{"compound": "Ca1 Sb1", "space_group": "P63/mmc, hexagonal", "system": "(0001) biaxial strain, ε = +3%", "method": "SG4", "calculated band gap [eV]": 0.0}
{"compound": "C1 Mg2", "space_group": "Fm-3m, cubic", "method": "AK13", "calculated band gap [eV]": 1.2}